Calculated properties

At the r2SCAN+U level, the alpha-manganese sulfate (001) surface (half a plane of Mn termination above O) shows a local magnetic moment of the topmost Mn atoms of 4.08 μ_B.

According to HSE, Cu2HfS3 in P21/m has a calculated single-layer band gap of 1.51 eV.

At the HSE level, the Ca_Zr–Al_Zr center in monoclinic zirconia shows a magnetic moment (q = -3) of 0 μ_B.

At the r2SCAN with HSE06 band edges level, O on As's site in MgSiAsP in I212121 (in the growth that favours it most) shows a formation energy (charge +1, Fermi level at VBM) of 1.29 eV, a formation energy (charge 0, Fermi level at VBM) of 2.28 eV and a formation energy (charge -1, Fermi level at VBM) of 3.58 eV.